{"formula": "Hf₂NbFe", "sg": "P4/nmm, no. 129", "xc": "DFT (r2SCAN)", "ρ_calc [g cm⁻³]": 11.73, "cohesive energy [eV atom⁻¹]": 5.96, "density of states at the Fermi level [per eV per atom]": 0.941}